GGA-PBEsol gives InN3Sc2 (P-3m1) a min. optical phonon freq. at Γ (imag. as negative) of 119.3 cm^-1, an isotropic average of the lattice thermal conductivity tensor at 300 K of 12.71 W/(m·K), a κL (⊥ c, 300 K) of 14.03 W/(m·K), a lattice contribution to the c-axis thermal conductivity at 300 K of 10.06 W/(m·K) and an average lattice thermal conductivity of the isotopically pure crystal at 300 K of 12.72 W/(m·K).

r²SCAN predicts that Na2RbS3SbSe (Cm) (cell parameters taken from CsNa2SbSeS3) has a min. optical phonon freq. at Γ (imag. as negative) of 55.91 cm^-1, a ⟨ε∞⟩ of 3.612 and an isotropically averaged refractive index n(λ → ∞) of 1.901.

r²SCAN gives hexagonal BMg3N3 (uniaxially strained by +3% along [1-100], zero transverse strain) a min. optical phonon freq. at Γ (imag. as negative) of 54.35 cm^-1, a ⟨ε∞⟩ of 3.855 and an isotropically averaged refractive index n(λ → ∞) of 1.964.

GGA-PBEsol predicts that cuprite (Cu2O) ((110) biaxial strain, ε = +1%) has a min. optical phonon freq. at Γ (imag. as negative) of 65.43 cm^-1.

GGA-PBEsol gives Hg2Mg2S3Se (R3m) (cell parameters taken from Mg2Cd2S3Se) a min. optical phonon freq. at Γ (imag. as negative) of 18.75 cm^-1.

r²SCAN predicts that Ge7SiSn4 (P3m1) ((0001) biaxial strain, ε = -1%) has a min. optical phonon freq. at Γ (imag. as negative) of 28.45 cm^-1.

vdW-DF-cx predicts that Ag5Ca (F-43m) has a min. optical phonon freq. at Γ (imag. as negative) of 48.09 cm^-1.

r²SCAN gives Cs4H4TeS3 (Cm) a min. optical phonon freq. at Γ (imag. as negative) of 21.94 cm^-1, a ⟨ε∞⟩ of 3.451 and an isotropically averaged refractive index n(λ → ∞) of 1.858.

PET-OMat-S (machine-learned potential) gives CaNi4O8 (R-3m) (-1% uniaxial strain along [0001]) a min. optical phonon freq. at Γ (imag. as negative) of 124.4 cm^-1.

r²SCAN gives Ni2Si2Y (I4/mmm) ((110) biaxial strain, ε = +2%) a min. optical phonon freq. at Γ (imag. as negative) of 130.1 cm^-1.

WC predicts that AuInO2 (R-3m) has a min. optical phonon freq. at Γ (imag. as negative) of 89.73 cm^-1.

PET-MAD-S 1.6 (machine-learned potential) gives Cl6FrKTi (F-43m) a min. optical phonon freq. at Γ (imag. as negative) of 37.28 cm^-1.

HSE gives Si7Sn3 (I-4m2) a min. optical phonon freq. at Γ (imag. as negative) of 39.68 cm^-1.

PET-OMAD-S (machine-learned potential) gives CuSe2Y (P3m1) a min. optical phonon freq. at Γ (imag. as negative) of 86.18 cm^-1.

HSE predicts that NaO3 (P21) (at 5 GPa) (remark: doubtful: the cell's symmetry or starting geometry may have kept it from a lower structure) has a min. optical phonon freq. at Γ (imag. as negative) of 81.04 cm^-1.

GGA-PBEsol gives As2BeIn2P2Sn (C2) (at p = 2 GPa) a min. optical phonon freq. at Γ (imag. as negative) of 64.97 cm^-1.

SevenNet-l3i5+D3(BJ) (machine-learned potential) gives Ga2SSe (R3m) (+1% [1-100] uniaxial strain) a min. optical phonon freq. at Γ (imag. as negative) of 14.08 cm^-1.

SevenNet-l3i5 (machine-learned potential) predicts that Nb3O8W (Pm-3m) (uniaxially strained by +2.4% along [111], zero transverse strain) has a min. optical phonon freq. at Γ (imag. as negative) of -217.1 cm^-1.

HSE predicts that CrAlH6 (R-3) has a min. optical phonon freq. at Γ (imag. as negative) of 282.5 cm^-1.

SG4 gives Mg2ScSn (P4/mmm) a min. optical phonon freq. at Γ (imag. as negative) of 143.8 cm^-1.

DFT-LDA gives Mg2SO (Cmmm) a min. optical phonon freq. at Γ (imag. as negative) of 49.28 cm^-1, a ⟨ε∞⟩ of 3.735 and an isotropically averaged refractive index n(λ → ∞) of 1.933.

GGA-PBEsol predicts that FeV3 (Pm-3n) ((001) biaxial strain, ε = -2.25%) has a min. optical phonon freq. at Γ (imag. as negative) of 178.2 cm^-1.

r2SCAN+D3(BJ) gives δ-GaSe (+1% [1-100] uniaxial strain) a min. optical phonon freq. at Γ (imag. as negative) of 12.30 cm^-1.

HSE gives MgPd2ScY (I-4m2) a min. optical phonon freq. at Γ (imag. as negative) of 71.17 cm^-1.